Calculated properties

With r2SCAN+rVV10, we obtain for CsLi2HoI6 in R-3, no. 148 (remark: 4f levels left out) a calculated minimum direct band gap of 3.94 eV, a calculated electronic band gap E_g with SOC included of 3.40 eV and a calculated smallest same-k valence-to-conduction gap with SOC of 3.55 eV. With r²SCAN, we obtain for Ba3Ti2O7 in I4/mmm, no. 139 an electron mass m* in the basal (ab) plane of 0.48 mₑ. With r2SCAN+rVV10, we obtain for C6H8AgN3O2 in P21 an electron effective mass m* of 3.30 mₑ. With r²SCAN, we obtain for Ca4AuInN2 in Amm2 an interband ε_2 at 0.5 eV of 24, an interband ε_2 at 0.75 eV of 17, an interband ε_2 at 1 eV of 16, an interband ε_2 at 1.25 eV of 12, an interband ε_2 at 1.5 eV of 11 and an interband ε_2 at 2 eV of 8.8. Calculations on La2Cu3Ge in Fmmm, no. 69 with r²SCAN yield an average Bader charge of La of 1.49 e, an average Bader charge of Cu of -0.62 e and an average Bader charge of Ge of -1.14 e. With r²SCAN, we obtain for LaMgIrGe2 in I-4m2 a ⟨V_Bader⟩(La) of 21.9 Å³, a ⟨V_Bader⟩(Mg) of 5.6 Å³, a ⟨V_Bader⟩(Ir) of 26.4 Å³ and a ⟨V_Bader⟩(Ge) of 22.2 Å³. With r²SCAN, we obtain for HfNb2Re3 in P4/mmm, no. 123 a calculated electronic band gap E_g with SOC included of 0.00 eV. With HSE06, we obtain for RbCoNpS3 in P2_1/m, no. 11 a calculated minimum direct band gap of 0.89 eV. With r2SCAN+rVV10, we obtain for NaAu(CN3S2)2·3H2O in P-1, no. 2 a NN O–H separation of 0.97 angstrom, a nearest-neighbour spacing d(N–N) of 1.28 angstrom, a NN C–N separation of 1.34 angstrom, a NN N–S separation of 1.69 angstrom, a NN C–S separation of 1.70 angstrom and a NN Au–S separation of 2.30 angstrom. With r2SCAN+rVV10, we obtain for C2HN3PbS in Pbca, no. 61 a shear elastic modulus of 10.3 GPa, an elastic modulus of 26.2 GPa, a Poisson's ratio of 0.27, a ρ_calc of 4.21 g/cm^3, a K of 17.9 GPa and a universal elastic anisotropy index of 3.8. With r2SCAN+rVV10, we obtain for ScBr2Cl in C2/m, no. 12 a formation energy per atom of -2.13 eV atom⁻¹. With r²SCAN, we obtain for Mg2GaVO6 in R3, no. 146 an effective mass of holes in the a–b plane of 1.8 mₑ and a m_h* along c of 47 mₑ.